Calculations on Sb on Ga's site in GaAl7N8 in Cm (an ordered alloy) with r2SCAN with HSE06 band edges (remark: a charge may not be stable) yield a lowest stable charge state of -2 e.